Simulation summary

- polar Pca2₁ Hf0.5Zr0.5O2 containing Ga on 6.25% of cation sites together with compensating O-site vacancies on 1.56% of O sites, (001) film with εxx = εyy = +1% in the film plane, one Hf15Zr15Ga2O63 SQS supercell, homogeneous reversal, former spacer layers carrying the polarization afterwards and former polar layers acting as spacers: DFT-LDA (remark: the same calculation in r2SCAN+rVV10 missed its lab check; real films switch at far lower fields) intrinsic Ec from the steepest slope of the path (forward) 26.1 MV/cm, intrinsic Ec from the steepest slope of the path (backward) 17.6 MV/cm
- polar Pca2₁ ZrO2 containing Sc on 18.8% of cation sites together with compensating O-site vacancies on 4.69% of O sites, σ = 0, Zr26Sc6O61 SQS (one configuration), homogeneous P reversal through P4_2/nmc: r2SCAN+rVV10 (remark: this method missed its lab check; a more distorted form of the stress-free polar phase is lower; real films switch at far lower fields) intrinsic Ec from the steepest slope of the path (forward) 4.7 MV/cm, intrinsic Ec from the steepest slope of the path (backward) 3.1 MV/cm
- Ce-alloyed polar Pca2₁ HfO2 with Ce on 6.25% of cation sites, (111) film with εxx = εyy = +1% in the film plane, one Hf30Ce2O64 SQS supercell, homogeneous reversal, former spacer layers carrying the polarization afterwards and former polar layers acting as spacers: r²SCAN (remark: the same calculation in r2SCAN+rVV10 missed its lab check; another path to the same state is lower; real films switch at far lower fields) intrinsic Ec from the steepest slope of the path (forward) 12.0 MV/cm, intrinsic Ec from the steepest slope of the path (backward) 11.8 MV/cm
- polar orthorhombic (Pca21) Hf0.5Zr0.5O2 with Sc on 6.25% of the cation sites and F on 3.12% of the anion sites, stress-free, one Hf15Zr15Sc2O62F2 SQS, homogeneous ferroelectric reversal, oxygen shifting across the cation planes via the Pbcm phase: r²SCAN (remark: the same calculation in r2SCAN+rVV10 missed its lab check; real films switch at far lower fields) intrinsic Ec from the steepest slope of the path (forward) 15.8 MV/cm, intrinsic Ec from the steepest slope of the path (backward) 15.7 MV/cm